* CaSc4Zn5(101) slab [P4/mmm], 6.6 Å thick film: GGA-PBEsol surface energy 1.50 J/m²
* AuIn2SnBi [P3m1], (11-20) surface, 6.8 Å film: DFT-LDA (remark: doubtful: it includes the strain energy of another functional's geometry) surface energy 0.62 J/m²
* Ba2N2F [C2/c], (010) surface, 4.1 Å film: BLYP (remark: doubtful: it includes the strain energy of another functional's geometry) surface energy 0.55 J/m²
* PdTi2Ge2 [P4/mbm], (100) surface, 9.6 Å film: PET-OMAD-S (machine-learned potential) surface energy 1.79 J/m²
* LaCu2GaSn(100) slab [P4/nmm], 4.4 Å thick film: SevenNet-0 (machine-learned potential) (remark: doubtful: the cells may differ in a second way, such as a distortion that only some of them made, so their differences needn't come from the stated change) surface energy 0.85 J/m²
* MgTiIrAl(110) slab [F-43m], 17.5 Å thick film: WC (remark: doubtful: it includes the strain energy of another functional's geometry) surface energy 1.92 J/m²
* Pb2HfRuO6 [I4/m], (100) surface, 5.6 Å film: r²SCAN (remark: doubtful: the run may have ended in a false, metastable or unconverged electronic or spin state) surface energy 1.04 J/m²
* TiTa2C2(110) slab [C2/c], 4.4 Å thick film: r²SCAN surface energy 3.31 J/m²